We ran DFT-r2SCAN on Au1 Fe1 Ni2 [I4/mmm] and found that its Fe 3d projected DOS at the Fermi level (states/eV per Fe atom) is 0.44, its Ni 3d projected DOS at the Fermi level (states/eV per Ni atom) is 0.51 and its Au 5d projected DOS at the Fermi level (states/eV per Au atom) is 0.13.

When Hf9 Se1 W4 [P6_3/mmc] is calculated with DFT-r2SCAN, the Hf 5d projected DOS at the Fermi level (states/eV per Hf atom) is 0.74, the W 5d projected DOS at the Fermi level (states/eV per W atom) is 0.53 and the Se 4p projected DOS at the Fermi level (states/eV per Se atom) is 0.050.

We ran DFT-r2SCAN on Ga1 Li2 [Cmcm] and found that its Ga 4s projected DOS at the Fermi level (states/eV per Ga atom) is 0.028 and its Ga 4p projected DOS at the Fermi level (states/eV per Ga atom) is 0.49.

When Fe2 Mn1 Mo1 [F-43m] is calculated with DFT-r2SCAN, the Mo 4d projected DOS at the Fermi level (states/eV per Mo atom) is 0.82, the Mn 3d projected DOS at the Fermi level (states/eV per Mn atom) is 0.65 and the Fe 3d projected DOS at the Fermi level (states/eV per Fe atom) is 0.45.

We ran DFT-r2SCAN on Ca7 O2 Sn3 [Cmmm] and found that its Ca 3d projected DOS at the Fermi level (states/eV per Ca atom) is 0.24, its Sn 5s projected DOS at the Fermi level (states/eV per Sn atom) is 0.030, its Sn 5p projected DOS at the Fermi level (states/eV per Sn atom) is 0.68 and its O 2p projected DOS at the Fermi level (states/eV per O atom) is 0.016.

We ran DFT-r2SCAN on Hf1 Rh1 Zr1 [P4/mmm] and found that its Hf 5d projected DOS at the Fermi level (states/eV per Hf atom) is 0.57, its Zr 4d projected DOS at the Fermi level (states/eV per Zr atom) is 0.59 and its Rh 4d projected DOS at the Fermi level (states/eV per Rh atom) is 0.57.

We ran DFT-r2SCAN on Al4 Zn3 [P6/mmm] and found that its Zn 3d projected DOS at the Fermi level (states/eV per Zn atom) is 0.015 and its Al 3p projected DOS at the Fermi level (states/eV per Al atom) is 0.28.

When ScAl5 [Cmmm] is calculated with DFT-r2SCAN, the Sc 3d projected DOS at the Fermi level (states/eV per Sc atom) is 0.45 and the Al 3p projected DOS at the Fermi level (states/eV per Al atom) is 0.19.

We ran DFT-r2SCAN on Ir1 La1 Ta1 [P4/nmm] and found that its La 5d projected DOS at the Fermi level (states/eV per La atom) is 0.73, its La 4f projected DOS at the Fermi level (states/eV per La atom) is 0.086, its Ta 5d projected DOS at the Fermi level (states/eV per Ta atom) is 0.66 and its Ir 5d projected DOS at the Fermi level (states/eV per Ir atom) is 0.18.

When Al1 Ge1 Mo6 [Pm-3] is calculated with DFT-r2SCAN, the Mo 4d projected DOS at the Fermi level (states/eV per Mo atom) is 0.58, the Al 3p projected DOS at the Fermi level (states/eV per Al atom) is 0.13, the Ge 4s projected DOS at the Fermi level (states/eV per Ge atom) is 0.011 and the Ge 4p projected DOS at the Fermi level (states/eV per Ge atom) is 0.13.

When Ni3Ga [Pm-3m] is calculated with DFT-r2SCAN, the Ni 3d projected DOS at the Fermi level (states/eV per Ni atom) is 0.55, the Ga 4s projected DOS at the Fermi level (states/eV per Ga atom) is 0.12 and the Ga 4p projected DOS at the Fermi level (states/eV per Ga atom) is 0.14.

When Ag1 Cu8 [I4/mmm] is calculated with DFT-r2SCAN, the Cu 3d projected DOS at the Fermi level (states/eV per Cu atom) is 0.10 and the Ag 4d projected DOS at the Fermi level (states/eV per Ag atom) is 0.050.

When Ag2 Ca1 Zn10 [Fmmm] is calculated with DFT-r2SCAN, the Ca 3d projected DOS at the Fermi level (states/eV per Ca atom) is 0.95, the Ag 4d projected DOS at the Fermi level (states/eV per Ag atom) is 0.048 and the Zn 3d projected DOS at the Fermi level (states/eV per Zn atom) is 0.007.

When Pr3 Zn11 [Immm] is calculated with DFT-r2SCAN, the Pr 5d projected DOS at the Fermi level (states/eV per Pr atom) is 1.08 and the Zn 3d projected DOS at the Fermi level (states/eV per Zn atom) is 0.009.

We ran DFT-r2SCAN on F12 K6 Pt1 [R-3] and found that its Pt 5d projected DOS at the Fermi level (states/eV per Pt atom) is 0.013 and its F 2p projected DOS at the Fermi level (states/eV per F atom) is 1.04.

When Ag5 Ba12 Rh2 [C2/m] is calculated with DFT-r2SCAN, the Ba 5d projected DOS at the Fermi level (states/eV per Ba atom) is 0.69, the Rh 4d projected DOS at the Fermi level (states/eV per Rh atom) is 0.090 and the Ag 4d projected DOS at the Fermi level (states/eV per Ag atom) is 0.013.